First-principles data

LaRh6Ga12 (R-3m) by r²SCAN => volume 16.6 Å³/atom
C40H28CuN2O6 (P-1) by r²SCAN+rVV10 => site moments (Cu) 0.72 μB
Tl2MnScO6 (P1) by r²SCAN => Curie Weiss temperature -34 K
Sr4CuIn3 (Pmm2) by r²SCAN => volume 34.4 Å³/atom
PbZrO4 (I41/a) by r²SCAN => gap slope with pressure 32.8 meV/GPa, computed gap slope with log volume -5.56 eV, computed least direct gap slope with log volume -5.56 eV, hydrostatic bulk modulus 169 GPa
Ba4NpZr3O12 (Im-3m) by r²SCAN+U => mean Bader charge (Ba) 1.58 e, mean Bader charge (Np) 2.46 e, mean Bader charge (Zr) 2.64 e, mean Bader charge (O) -1.39 e
CsNpV2O8 (C2/m) by r²SCAN+U => electrons per atom (filled shells, Cs 5p) 6.0, band centre from the valence band top (filled shells, Cs 5p) -6.58 eV, electrons per atom (filled shells, Np 6d) 1.5, band centre from the valence band top (filled shells, Np 6d) -4.04 eV, electrons per atom (filled shells, Np 5f) 3.5, band centre from the valence band top (filled shells, Np 5f) -1.91 eV
stannite CuZn2GaSe4 by r²SCAN => elastic constant (C11) 93.0 GPa, elastic constant (C12) 54.2 GPa, elastic constant (C13) 54.6 GPa, elastic constant (C33) 93.5 GPa, elastic constant (C44) 42.6 GPa, elastic constant (C66) 43.0 GPa
BaCoRhGe2 (I-4m2) by r²SCAN => energy of formation -0.55 eV/atom
Gd2Ge2O7 (Fd-3m), 155Gd Mössbauer spectrum by r²SCAN => isomer shift against a source in SmPd3 (Gd) 0.52 mm/s, quadrupole coupling (Gd) -11.41 mm/s, field gradient Vzz (Gd) -25.9 ×10²¹ V/m², field gradient's asymmetry (Gd) 0.00
Ti3SiC (Pnma) by r²SCAN => permittivity at 633 nm (ε1) 5.9, permittivity at 633 nm (ε2) 16
C18H26F12HgN2P2S2 (P-1) by r²SCAN+rVV10 shifted to the HSE06 gap => refractive index at long wavelengths 1.70, electronic permittivity 2.91, refractive index at 589 nm 1.75, birefringence at long wavelengths 0.240, birefringence at 589 nm 0.284, Abbe number 22
Sr2Cu3Ga4Ge (P-4m2) by r²SCAN => colour CIELAB (L*) 82, colour CIELAB (a*) 0.00, colour CIELAB (b*) 10, colour CIELAB (C*) 10
ErSi (Cmcm) by r²SCAN => colour CIELAB (L*) 71, colour CIELAB (a*) 1, colour CIELAB (b*) -3, colour CIELAB (C*) 3
Cs2Sr2NpS6 (C2/m) by r²SCAN+rVV10 => largest spin moment within a sphere 1.68 μB
NiMnTeS (R3m) by r²SCAN+rVV10 => log moment slope with log volume 0.51, hydrostatic bulk modulus 31.7 GPa
CuAuIn2 (Amm2) by r²SCAN => volume 19.4 Å³/atom
CaP5 (P21/m) by r²SCAN => interband ε2 (0.5 eV) 0.56, interband ε2 (0.75 eV) 2.1, interband ε2 (1 eV) 5.8, interband ε2 (1.25 eV) 5.2, interband ε2 (1.5 eV) 3.9, interband ε2 (2 eV) 6.5
Sr4Ni3O9 (P321) by r²SCAN+U => energy above hull 0.0 meV/atom, density 5.55 g/cm³
SeF (P1) by r²SCAN+rVV10 => elastic constant (C11) 52.1 GPa, elastic constant (C12) 5.8 GPa, elastic constant (C13) 11.6 GPa, elastic constant (C22) 19.9 GPa, elastic constant (C23) 6.4 GPa, elastic constant (C33) 16.6 GPa
ScMg5 (Cmmm) by r²SCAN => shear modulus 17.5 GPa, Young's modulus 46.2 GPa, Poisson ratio 0.32, density 2.02 g/cm³, hydrostatic bulk modulus 43.0 GPa, universal anisotropy index 24
Fr2LiScF6 (Fm-3m) by r²SCAN => distance to the next valence band 0.00 eV
La2Zn6Ga3 (P-62m) by r²SCAN => states at the Fermi level 0.48 per eV per atom
TlCuUS3 (Cmcm) by r²SCAN => nearest neighbours (Cu–S) 2.29 Å, nearest neighbours (U–S) 2.72 Å, nearest neighbours (Tl–S) 3.30 Å
BaIrP (Cmce) by r²SCAN => mean Bader charge (Ba) 1.30 e, mean Bader charge (Ir) -0.83 e, mean Bader charge (P) -0.47 e
YTiTaO6 (P-31c) by r²SCAN => bulk over shear modulus 2.13, longitudinal sound speed 6.68 km/s, transverse sound speed 3.59 km/s, mean sound speed 4.01 km/s, Debye temperature 515 K, minimum lattice thermal conductivity 1.4 W/(m K)
Tb5Ge3B (P63/mcm) by r²SCAN => interband ε2 (0.5 eV) 33, interband ε2 (0.75 eV) 25, interband ε2 (1 eV) 25, interband ε2 (1.25 eV) 23, interband ε2 (1.5 eV) 19, interband ε2 (2 eV) 15
MgRuZn (Imma) by r²SCAN => absorption of a small sphere in water (400 to 700 nm) 16 μm²/μm³, absorption of a small sphere in water (700 to 1350 nm) 6.6 μm²/μm³
La2PdAgAs2O2 (P-4m2) by r²SCAN => absorption of a small sphere in water (400 to 700 nm) 7.7 μm²/μm³, absorption of a small sphere in water (700 to 1350 nm) 16 μm²/μm³
YGa2 (Imma) by r²SCAN => colour CIELAB (L*) 77, colour CIELAB (a*) -1, colour CIELAB (b*) -3, colour CIELAB (C*) 3
Sr2PdTiO6 (I4/m) by r²SCAN => electron mass (in the ab plane) 0.26 m_e, electron mass (along c) 4.5 m_e
CuAlSnSe4 (I-4) by r²SCAN+rVV10 => volume 24.6 Å³/atom